With rev-vdW-DF2, we obtain for the reaction CH2CHCH(CH2)O* → CH2CHCHCH2* + O* on Ir(100) (remark: this method missed its lab check) an activation barrier from the adsorbed reactant of 0.66 eV. With r2SCAN ΔSCF on r2SCAN+rVV10 geometries, we obtain for a C atom (in C6H18HfN3; bonded to 3 H and N; 2.4 Å above the adsorbate-free surface's top heavy atom) of the adsorbed product of the step Hf(NMe2)4 → Hf(NMe2)3* + NMe2* on bare (010) face of beta-Ga₂O₃ (adsorbate coverage of 0.73 per nm²) (remark: its lab check passed, but had no case like this; the surface is metastable, as it has a lower form; the product may have lower forms) a core-level C 1s binding energy (from the vacuum level of the adsorbate-free surface, calibrated to one measured line) of 291.21 eV.